First-principles data

Crystal, Symmetry, System, Method, Remark, Anisotropic ¹⁰⁷Ag hyperfine constant b (A∥ = a + 2b) [MHz]
HfZrO4, Pc, "silver incorporated on the hafnium sublattice (Ag_Hf), polar orthorhombic phase, Hf and Zr in alternate (001) planes, charge 0, spin 1/2, about C1 symmetry, nucleus: Ag with 5 O at 1.99 to 2.53 Å, part of the defect, 2.53 Å from the atom with the most spin", DD-PBE0 on HSE06 geometries, "transition-metal guests' couplings missed their lab check; the orbital term is left out, and may be large", -3.88